First-principles data

formula & space group & theory & result \\
\hline
ZnCdGe$_2$O$_6$ & R3, no. 146 & DFT-PBE & harmonic mean of the directional hole effective masses 2.253 m0; isotropic shear modulus μ (Hill approximation) 42.93 GPa; modulus of elasticity (Hill average) 111.1 GPa; stiffness matrix element C11 277.9 GPa; stiffness matrix element C12 119.6 GPa; stiffness matrix element C13 41.47 GPa \\
Bi$_2$Ag$_2$KCs$_3$ & Pm, no. 6 & PBE+D3(BJ) & harmonic mean of the directional hole effective masses 4.978 m0; mixing energy relative to K$_2$AgBi and Cs$_2$AgBi in the Cmcm structure 11.11 meV atom⁻¹ \\
InYSi$_2$O$_7$ & C2, no. 5 & DFT (r2SCAN) & harmonic mean of the directional hole effective masses 2.436 m0 \\
MoSSe & C2/m & rev-vdW-DF2 & harmonic mean of the directional hole effective masses 0.830 m0 \\